Calculations on KNaAs2H4 in I4/mcm with r2SCAN+rVV10 yield a net magnetization of 0.0 Bohr magnetons per atom.
With r2SCAN+rVV10, we obtain for SrGaSiH in P3m1 a calculated Kane energy EP of the lowest direct interband transition of 1.48 eV and a calculated absorption onset relative to the band gap of 0.79 eV.
With PBEsol, we obtain for scandium zirconium nitride (ScZrN2) in P4/mmm a net magnetization of 0.0 Bohr magnetons per atom.
Calculations on Y3Cu3Sb4 in I-43d (element: Sb) with r2SCAN, harmonic yield a lowest Γ-point optical phonon frequency (r2SCAN, negative if imaginary) of 77 cm^-1, a max. phonon frequency at q = 0 (r2SCAN, without NAC) of 204 cm^-1, a lowest cell-doubling phonon frequency (r2SCAN, negative if imaginary) of 58 cm^-1, a softest unstable phonon frequency calculated with the r2SCAN functional (negative, or 0 if there is none) of 0 cm^-1, a maximum phonon frequency (r2SCAN) of 207 cm^-1 and a centre of gravity of the r²SCAN vibrational density of states of 133 cm^-1.